crystal; symmetry; system; functional; remark; result; observed
La2TiN2Te2; I4/mmm; -; revTPSS; doubtful: it includes the strain energy of another functional's geometry; ΔEf -1.59 eV atom⁻¹; -
XeC2O4F2; C2/m; at 0.5 GPa; rVV10; -; "longest F–neighbour distance in the first coordination sphere 2.057 Å; (V − V0)/V0 -3.814 %"; -
Zr2S3Se; Cm; -; r²SCAN+D3(BJ); -; "calculated density 5.188 g/cm3; mean nearest-neighbour (NN) spacing 2.475 Å; lattice parameter a 7.716 Å; b-axis length 6.218 Å; lattice constant c 5.928 Å; conventional-cell β 126.4 deg"; -
ZrNbO4; R-3m; under uniaxial strain of +2% in the [0001] direction; PET-MAD-S 1.6 (machine-learned potential); -; "strain energy per atom 3.061 meV atom⁻¹; σ (uniaxial, tension positive) 4.521 GPa"; -
SrMgO2; Cmcm; -; HSE06+BSE; -; "binding energy of the lowest Q = 0 exciton 0.632 eV; lowest bright exciton energy 4.554 eV; index of refraction n at a wavelength of 589 nm accounting for electron-hole attraction 1.906"; -
CaSF6; C2/m; -; PBEsol; -; "absorption edge at α = 10 μm⁻¹ 4.078 eV; R at 589 nm 7.976 %; RI at 589 nm 1.787; extinction coefficient at 589 nm 0.000; RI at 193 nm 1.990; extinction coefficient at 193 nm 0.185"; -
Pb3Cd2S3Te2; R3m; uniaxial [1-100] strain of +3%, laterally clamped; PET-MAD-S 1.6 (machine-learned potential); -; "strain energy per atom 3.790 meV atom⁻¹; σ (uniaxial, tension positive) 1.113 GPa"; -
C10H14O4Pt; P-1; at 2 GPa; HISS; -; electron effective mass 2.26 m₀; -
CdBiSeS; R3m; -; HSE06; -; calculated electronic band gap 0.00 eV; -
B1 indium phosphide; -; -; r2SCAN; -; B0 85 GPa; bulk modulus = 130 GPa (NaCl, high-pressure phase, extrapolated to zero pressure, ADXD)
Ta3ZnN; Cmcm; -; SevenNet-l3i5 (machine-learned potential); -; mean atomic volume 14.6 Å3/atom; -
Ru2As2TeSe; P-1; -; HSE06; -; calculated electronic band gap 1.59 eV; -
PdPtB; Cm; -; r²SCAN+rVV10; -; D(E) averaged from about 0.4 eV below to about 0.4 eV above EF 0.253 states/eV per atom; -
AgInZnSiTe4; I-4; -; PET-MAD-S 1.6 (machine-learned potential); -; lowest optical-branch frequency at the BZ center (negative for an imaginary mode) 35.56 cm-1; -
SrCaMn8As4; P2/m; -; MACE-MPA-0 (machine-learned potential); -; mean atomic volume 16.3 Å3/atom; -
Sr2CaCoS6; P2_1/c; -; PET-OMat-S (machine-learned potential); -; B0 52 GPa; -
Ti2ReGa2; P4/mbm; -; SCAN; -; D(E) averaged from about 0.2 eV below to about 0.2 eV above EF 0.352 states/eV per atom; -
LiBi4Nb3O14; C2/c; under +4.5% shear between [001] and [010]; PBEsol; -; "directionally averaged hole effective mass (harmonic mean) 1.216 m₀; strain energy per atom 4.782 meV atom⁻¹; σ_shear 2.527 GPa"; -
Ru2CoPt4Cu; P4/mmm; -; PET-OMat-S (machine-learned potential); -; "arithmetic mean of the Voigt and Reuss shear moduli 97.31 GPa; E_Hill 255.3 GPa; elastic modulus C11 312.9 GPa; elastic modulus C12 196.0 GPa; elastic modulus C13 173.2 GPa; elastic modulus C33 322.3 GPa"; -
PdSnS4; P2/m; -; LDA; doubtful: it relaxed to a cell whose proportions differ from the given one's by over 8%; mean atomic volume 18.4 Å3/atom; -
MoPdSi; Pnma; -; HSE03; -; D(E) averaged from about 0.4 eV below to about 0.4 eV above EF 0.513 states/eV per atom; -
HfSn2Se6; C2/m; -; MS1; doubtful: it includes the strain energy of another functional's geometry; ΔEf -0.64 eV atom⁻¹; -
ordered RuSi0.75Ge0.25; R3; -; PBEsol+SOC; doubtful: it includes the strain energy of another functional's geometry; ΔEf -0.59 eV atom⁻¹; -
NbAg3; P4/nmm; under uniaxial strain of -1% in the [001] direction; LDA; -; "D(E) averaged from about 0.2 eV below to about 0.2 eV above EF 0.426 states/eV per atom; strain energy per atom 0.646 meV atom⁻¹; σ (uniaxial, tension positive) -1.261 GPa"; -